Task: estimate the r2SCAN+rVV10 result for the (10-10) face of MgZn4Te5 (space group P3m1).
Answer: surface formation energy 0.39 J m-2

Task: estimate the r2SCAN+rVV10 result for Ta2Mo (space group I4/mmm).
Answer: modulus of rigidity (G) 61 GPa and Young's modulus 168 GPa

Measurements on ZnAl2Te4 (I-4) find a density of 4.9 g/cm³.
Task: estimate the DFT (r2SCAN) result for defect chalcopyrite ZnAl2Te4.
Answer: crystal density 4.81 g cm⁻³ and formation energy with respect to competing phases -15 meV/atom

Task: estimate the DFT (r2SCAN) result for Zr3Ni4Si4 (space group Immm).
Answer: crystal density 6.42 g cm⁻³, formation energy with respect to competing phases 55 meV/atom, E_coh 5.79 eV/atom and density of states at the Fermi level 0.58 per eV per atom

Q: What does DFT (r2SCAN) give for TaMoN (space group P4/nmm)?
A: The crystal density is 13.06 g cm⁻³, the formation energy with respect to competing phases is 19 meV/atom, the E_coh is 7.01 eV/atom and the density of states at the Fermi level is 0.23 per eV per atom.

Q: What does DFT-PBEsol give for HfZr3N4 (space group R-3m)?
A: The crystal density is 9.02 g cm⁻³, the formation energy with respect to competing phases is 15 meV/atom and the density of states at the Fermi level is 0.31 per eV per atom.

Task: estimate the hybrid DFT (HSE06) result for Li2Ga7 (space group R3m).
Answer: calculated bandgap 0.22 eV

Task: estimate the derived from AMSET without the carriers' screening of phonons (r2SCAN's bands fitted to HSE06's, with spin-orbit coupling), and from the phonons' Boltzmann equation (r2SCAN+rVV10) result for wurtz-stannite Cu2CdSiSe4.
Answer: p-type zT_max at 600 K with κ_lat extrapolated from 300 K 0.35